Within HSE06 (partly with r2SCAN force constants) + T-matrix and Boltzmann transport, Nb on In's site in zinc-blende InP in F-43m (neutral, 2 unpaired electrons, 1e20 defects/cm³) (remark: the same calculation in r2SCAN missed its lab check; leaves out scattering by the defect's spin or reorientation; from a small supercell, whose images affect the defect strongly) is found to have a mean phonon-defect scattering rate (0.5 THz) of 0.017 ns⁻¹, a mean phonon-defect scattering rate (1 THz) of 0.39 ns⁻¹, a mean phonon-defect scattering rate (1.5 THz) of 3.1 ns⁻¹, a mean phonon-defect scattering rate (2 THz) of 17 ns⁻¹ and a mean phonon-defect scattering rate (3 THz) of 23 ns⁻¹.
Within PBEsol (partly with r2SCAN force constants) + T-matrix and Boltzmann transport, an interstitial Na atom in c-boron nitride (defect charge +1, concentration 1e20 cm⁻³, carrier-phonon scattering not included) (remark: the same calculation in r2SCAN missed its lab check on dopants that give free carriers; the defect's scattering is probably a little low) is found to have a mean phonon-defect scattering rate (3 THz) of 0.75 ns⁻¹, a mean phonon-defect scattering rate (4 THz) of 2.7 ns⁻¹, a mean phonon-defect scattering rate (6 THz) of 20 ns⁻¹, a mean phonon-defect scattering rate (8 THz) of 130 ns⁻¹, a mean phonon-defect scattering rate (12 THz) of 240 ns⁻¹ and a mean phonon-defect scattering rate (16 THz) of 200 ns⁻¹.
Zr on Si's site in 4H-SiC in P63mc (4H polytype, quasi-cubic (k) Si site, neutral, 1e20 defects/cm³) was studied in PBEsol (partly with r2SCAN force constants) + T-matrix and Boltzmann transport (remark: the same calculation in r2SCAN missed its lab check; from a small supercell, whose images affect the defect strongly), where its mean phonon-defect scattering rate (2 THz) equals 1.3 ns⁻¹, its mean phonon-defect scattering rate (3 THz) equals 17 ns⁻¹, its mean phonon-defect scattering rate (4 THz) equals 390 ns⁻¹, its mean phonon-defect scattering rate (6 THz) equals 110 ns⁻¹, its mean phonon-defect scattering rate (8 THz) equals 85 ns⁻¹ and its mean phonon-defect scattering rate (12 THz) equals 69 ns⁻¹.
Within r2SCAN + T-matrix and Boltzmann transport, an As substitutional on N in gallium mononitride (GaN) (neutral defects at 1e20 cm⁻³) (remark: this method missed its lab check) is found to have a mean phonon-defect scattering rate (1 THz) of 0.075 ns⁻¹, a mean phonon-defect scattering rate (1.5 THz) of 0.48 ns⁻¹, a mean phonon-defect scattering rate (2 THz) of 2.2 ns⁻¹, a mean phonon-defect scattering rate (3 THz) of 59 ns⁻¹, a mean phonon-defect scattering rate (4 THz) of 81 ns⁻¹ and a mean phonon-defect scattering rate (6 THz) of 55 ns⁻¹.
Within PBEsol (partly with r2SCAN force constants) + T-matrix and Boltzmann transport, a vacancy on O's site in monoclinic gallia (threefold-coordinated O site with two tetrahedral Ga neighbors, neutral charge state, defect concentration 1 × 10²⁰ cm⁻³) (remark: the same calculation in r2SCAN missed its lab check; the longest shear waves are probably too slow; a lower structure may have been missed; this charge state may not be the stable one) is found to have a mean phonon-defect scattering rate (1 THz) of 0.18 ns⁻¹.
Within PBEsol (partly with r2SCAN force constants) + T-matrix and Boltzmann transport, Au on Zn's site in ZnInGaO4 in R3m (ordered model, charge +1, no free-carrier scattering, 1e20 defects/cm³) (remark: the same calculation in r2SCAN missed its lab check on dopants that give free carriers; the defect's scattering is probably a little low; the real, disordered material conducts heat much less well) is found to have a mean phonon-defect scattering rate (0.5 THz) of 0.046 ns⁻¹, a mean phonon-defect scattering rate (1 THz) of 0.91 ns⁻¹, a mean phonon-defect scattering rate (1.5 THz) of 8.7 ns⁻¹, a mean phonon-defect scattering rate (2 THz) of 91 ns⁻¹, a mean phonon-defect scattering rate (3 THz) of 73 ns⁻¹ and a mean phonon-defect scattering rate (4 THz) of 70 ns⁻¹.
A substitutional Ag atom in elemental silicon (Si) (defect charge +1, concentration 1e20 cm⁻³, carrier-phonon scattering not included) was studied in HSE06 (partly with r2SCAN force constants) + T-matrix and Boltzmann transport (remark: the same calculation in r2SCAN missed its lab check on dopants that give free carriers; rough, as its electronic state depends on the k-points; rough, as an atom is too loosely held to be harmonic; the force constants are rough), where its mean phonon-defect scattering rate (1 THz) equals 15 ns⁻¹, its mean phonon-defect scattering rate (1.5 THz) equals 82 ns⁻¹, its mean phonon-defect scattering rate (2 THz) equals 300 ns⁻¹, its mean phonon-defect scattering rate (3 THz) equals 280 ns⁻¹, its mean phonon-defect scattering rate (4 THz) equals 170 ns⁻¹ and its mean phonon-defect scattering rate (6 THz) equals 160 ns⁻¹.
An interstitial Fe atom in monoclinic hafnium dioxide (q = +3, S = 3/2, without phonon–carrier scattering, n_def = 1×10²⁰ cm⁻³) was studied in HSE06 (partly with r2SCAN force constants) + T-matrix and Boltzmann transport (remark: the same calculation in r2SCAN missed its lab check on dopants that give free carriers; the defect's scattering is probably a little low; leaves out scattering by the defect's spin or reorientation; the host's anharmonic force constants fit less well than usual), where its mean phonon-defect scattering rate (1.5 THz) equals 6.4 ns⁻¹, its mean phonon-defect scattering rate (2 THz) equals 20 ns⁻¹, its mean phonon-defect scattering rate (3 THz) equals 80 ns⁻¹, its mean phonon-defect scattering rate (4 THz) equals 110 ns⁻¹, its mean phonon-defect scattering rate (6 THz) equals 130 ns⁻¹ and its mean phonon-defect scattering rate (8 THz) equals 120 ns⁻¹.
A Be substitutional on Zn in zinc monoxide (ZnO) (neutral defects at 1e20 cm⁻³) was studied in HSE06 (partly with r2SCAN force constants) + T-matrix and Boltzmann transport (remark: the same calculation in r2SCAN missed its lab check), where its mean phonon-defect scattering rate (1.5 THz) equals 1.5 ns⁻¹, its mean phonon-defect scattering rate (2 THz) equals 4.0 ns⁻¹, its mean phonon-defect scattering rate (3 THz) equals 20 ns⁻¹ and its mean phonon-defect scattering rate (4 THz) equals 40 ns⁻¹.
Within PBEsol (partly with r2SCAN force constants) + T-matrix and Boltzmann transport, a P substitutional on Sn in rutile tin(IV) oxide in P42/mnm (defect charge +1, concentration 1e20 cm⁻³, carrier-phonon scattering not included) (remark: the same calculation in r2SCAN missed its lab check on dopants that give free carriers; the defect's scattering is probably a little low) is found to have a mean phonon-defect scattering rate (1.5 THz) of 1.2 ns⁻¹, a mean phonon-defect scattering rate (2 THz) of 4.0 ns⁻¹, a mean phonon-defect scattering rate (3 THz) of 47 ns⁻¹, a mean phonon-defect scattering rate (4 THz) of 67 ns⁻¹, a mean phonon-defect scattering rate (6 THz) of 100 ns⁻¹ and a mean phonon-defect scattering rate (8 THz) of 130 ns⁻¹.
A Hf substitutional on Si in β-trisilicon tetranitride (neutral defects at 1e20 cm⁻³) was studied in r2SCAN + T-matrix and Boltzmann transport (remark: this method missed its lab check; this method makes the pure crystal's conductivity far too high), where its mean phonon-defect scattering rate (2 THz) equals 17 ns⁻¹, its mean phonon-defect scattering rate (3 THz) equals 500 ns⁻¹, its mean phonon-defect scattering rate (4 THz) equals 420 ns⁻¹, its mean phonon-defect scattering rate (6 THz) equals 120 ns⁻¹, its mean phonon-defect scattering rate (8 THz) equals 150 ns⁻¹ and its mean phonon-defect scattering rate (12 THz) equals 130 ns⁻¹.
An interstitial Si atom in carbon (C) in Fd-3m (1 × 10²⁰ cm⁻³ defects in the -1 charge state, 1 unpaired electron each, excluding scattering by free carriers) was studied in PBEsol (partly with r2SCAN force constants) + T-matrix and Boltzmann transport (remark: the same calculation in r2SCAN missed its lab check on dopants that give free carriers; leaves out scattering by the defect's spin or reorientation; from a small supercell, whose images affect the defect strongly), where its mean phonon-defect scattering rate (4 THz) equals 2.4 ns⁻¹, its mean phonon-defect scattering rate (6 THz) equals 180 ns⁻¹, its mean phonon-defect scattering rate (8 THz) equals 36 ns⁻¹, its mean phonon-defect scattering rate (12 THz) equals 250 ns⁻¹, its mean phonon-defect scattering rate (16 THz) equals 210 ns⁻¹ and its mean phonon-defect scattering rate (24 THz) equals 140 ns⁻¹.
Within r2SCAN + T-matrix and Boltzmann transport, an interstitial F atom in zinc blende Ge0.5Si0.5 (modeled as ordered, q = -1 defects at 1E20/cm³, no phonon scattering by electrons or holes) (remark: this method missed its lab check on dopants that give free carriers; the real, disordered material conducts heat much less well) is found to have a mean phonon-defect scattering rate (0.5 THz) of 0.0041 ns⁻¹, a mean phonon-defect scattering rate (1 THz) of 0.073 ns⁻¹, a mean phonon-defect scattering rate (1.5 THz) of 0.46 ns⁻¹, a mean phonon-defect scattering rate (2 THz) of 2.4 ns⁻¹, a mean phonon-defect scattering rate (3 THz) of 29 ns⁻¹ and a mean phonon-defect scattering rate (4 THz) of 22 ns⁻¹.
A Cr substitutional on B in cubic boron monoarsenide in F-43m (q = +1, S = 2/2, without phonon–carrier scattering, n_def = 1×10²⁰ cm⁻³) was studied in HSE06 (partly with r2SCAN force constants) + T-matrix and Boltzmann transport (remark: the same calculation in r2SCAN missed its lab check on dopants that give free carriers; leaves out scattering by the defect's spin or reorientation; from a small supercell, whose images affect the defect strongly), where its mean phonon-defect scattering rate (1.5 THz) equals 1.4 ns⁻¹, its mean phonon-defect scattering rate (2 THz) equals 8.6 ns⁻¹, its mean phonon-defect scattering rate (3 THz) equals 160 ns⁻¹, its mean phonon-defect scattering rate (4 THz) equals 98 ns⁻¹, its mean phonon-defect scattering rate (6 THz) equals 79 ns⁻¹ and its mean phonon-defect scattering rate (8 THz) equals 63 ns⁻¹.
A vacancy on Al's site in aluminium arsenide (AlAs) (defect charge -3, concentration 1e20 cm⁻³, carrier-phonon scattering not included) was studied in HSE06 (partly with r2SCAN force constants) + T-matrix and Boltzmann transport (remark: the same calculation in r2SCAN missed its lab check on dopants that give free carriers; the defect's scattering is probably a little low; the change in the bonds probably reaches beyond the atoms calculated; a lower structure may have been missed; this charge state may not be the stable one), where its mean phonon-defect scattering rate (0.5 THz) equals 0.066 ns⁻¹, its mean phonon-defect scattering rate (1 THz) equals 1.2 ns⁻¹, its mean phonon-defect scattering rate (1.5 THz) equals 8.2 ns⁻¹, its mean phonon-defect scattering rate (2 THz) equals 43 ns⁻¹, its mean phonon-defect scattering rate (3 THz) equals 100 ns⁻¹ and its mean phonon-defect scattering rate (4 THz) equals 82 ns⁻¹.
An interstitial Na atom in cubic boron monophosphide (defect charge +1, concentration 1e20 cm⁻³, carrier-phonon scattering not included) was studied in r2SCAN + T-matrix and Boltzmann transport (remark: this method missed its lab check on dopants that give free carriers), where its mean phonon-defect scattering rate (1.5 THz) equals 0.053 ns⁻¹, its mean phonon-defect scattering rate (2 THz) equals 0.17 ns⁻¹, its mean phonon-defect scattering rate (3 THz) equals 0.94 ns⁻¹, its mean phonon-defect scattering rate (4 THz) equals 3.4 ns⁻¹, its mean phonon-defect scattering rate (6 THz) equals 30 ns⁻¹ and its mean phonon-defect scattering rate (8 THz) equals 100 ns⁻¹.